Calculated properties

Within GGA-PBEsol, a (0001) thin film of trisilicon tetranitride (approximately 7 Å thick, with Sb on the outermost N sites) is found to have a mean nearest-neighbour (NN) spacing of 1.796 Å, a thickness between the outermost atoms of 8.576 Å and a nearest-neighbor distance between a substituted site and the rest of the film of 2.915 Å. A (100) slab of polar orthorhombic zirconium oxide (10.5-Å-thick slab) was studied in GGA-PBEsol (remark: doubtful: a label or description may not fit the structure that was computed), where its mean nearest-neighbour (NN) spacing equals 2.027 Å, its film thickness measured between the outermost atomic centers equals 9.780 Å and its shortest interatomic distance equals 2.017 Å. Within r²SCAN, the (11-20) surface of Al2AsSb (space group P3m1) (12.5 Å film) is found to have a mean nearest-neighbour (NN) spacing of 2.495 Å, a film thickness measured between the outermost atomic centers of 11.39 Å and a shortest interatomic distance of 2.401 Å. Within GGA-PBEsol, a (100) slab of MnVSi₂ (space group No. 4) (4.6-Å-thick slab) is found to have a mean nearest-neighbour (NN) spacing of 2.222 Å, a film thickness measured between the outermost atomic centers of 3.151 Å and a shortest interatomic distance of 2.094 Å. Within GGA-PBE, the (100) surface of Na2PdAs2 (space group Cmcm) (6.0 Å film) is found to have a mean nearest-neighbour (NN) spacing of 2.660 Å, a film thickness measured between the outermost atomic centers of 3.401 Å and a shortest interatomic distance of 2.443 Å. Within GGA-PBE, the (11-20) surface of LuAlO3 (space group R3c) (5.2 Å film) is found to have a mean nearest-neighbour (NN) spacing of 1.923 Å, a film thickness measured between the outermost atomic centers of 4.399 Å and a shortest interatomic distance of 1.816 Å. Within PBE+D3(BJ), a sheet of Cu2Sb2Se5 (space group P-3m1) (1 layer) is found to have a mean nearest-neighbour (NN) spacing of 2.660 Å, a thickness between the outermost atoms of 12.52 Å and a cell length a of 3.826 Å. A (001) slab of BaNi₂As₂ (space group No. 12) (7.9-Å-thick slab) was studied in GGA-PBE, where its mean nearest-neighbour (NN) spacing equals 2.515 Å, its film thickness measured between the outermost atomic centers equals 6.770 Å and its shortest interatomic distance equals 2.308 Å. Within GGA-PBEsol, a (001) slab of rock-salt titanium(III) nitride (space group No. 225) (4.2-Å-thick slab) is found to have a mean nearest-neighbour (NN) spacing of 2.044 Å, a film thickness measured between the outermost atomic centers of 2.185 Å and a shortest interatomic distance of 2.044 Å. The (100) surface of CuSe2 (space group Pnnm) (7.6 Å film) was studied in GGA-PBE, where its mean nearest-neighbour (NN) spacing equals 2.393 Å, its film thickness measured between the outermost atomic centers equals 6.947 Å and its shortest interatomic distance equals 2.362 Å. A (0001) thin film of cobalt metal (approximately 10 Å thick, with Ni on the outermost Co sites) was studied in GGA-PBEsol, where its mean nearest-neighbour (NN) spacing equals 2.428 Å, its thickness between the outermost atoms equals 7.930 Å and its nearest-neighbor distance between a substituted site and the rest of the film equals 2.423 Å. A (001) thin film of tantalum disilicide (approximately 8 Å thick, with Al on the outermost Si sites) was studied in GGA-PBEsol, where its mean nearest-neighbour (NN) spacing equals 2.670 Å, its thickness between the outermost atoms equals 6.819 Å and its nearest-neighbor distance between a substituted site and the rest of the film equals 2.700 Å. A (110) slab of TaRuNiAl (space group No. 99) (8.6-Å-thick slab) was studied in GGA-PBE, where its mean nearest-neighbour (NN) spacing equals 2.538 Å, its film thickness measured between the outermost atomic centers equals 6.789 Å and its shortest interatomic distance equals 2.473 Å. A (001) slab of CaBi₂ (space group No. 63) (4.5-Å-thick slab) was studied in r²SCAN, where its mean nearest-neighbour (NN) spacing equals 3.077 Å, its film thickness measured between the outermost atomic centers equals 2.755 Å and its shortest interatomic distance equals 2.950 Å. Within r²SCAN, a (100) slab of Hf₂CSi (space group No. 44) (7.7-Å-thick slab) is found to have a mean nearest-neighbour (NN) spacing of 2.180 Å, a film thickness measured between the outermost atomic centers of 6.577 Å and a shortest interatomic distance of 1.898 Å. The (11-20) surface of NaNbSeS (space group P-6m2) (6.8 Å film) was studied in LDA, where its mean nearest-neighbour (NN) spacing equals 2.508 Å, its film thickness measured between the outermost atomic centers equals 5.523 Å and its shortest interatomic distance equals 2.345 Å.